DFT-r2SCAN gives CuMg2AlSe4 (space group I-42m, tetragonal) a shear modulus of 22 GPa and a Young's modulus of 59 GPa.
DFT-r2SCAN predicts that Ta4Nb2W3 (space group P-3m1, trigonal) has a shear modulus of 63 GPa and a Young's modulus of 174 GPa.
r2SCAN+rVV10 predicts that Cd2ZnSe3 (space group Cc, monoclinic) has a shear modulus of 18 GPa and a Young's modulus of 50 GPa.
DFT-r2SCAN predicts that Ti16NiSi31 (space group C2, monoclinic) has a shear modulus of 111 GPa and a Young's modulus of 266 GPa.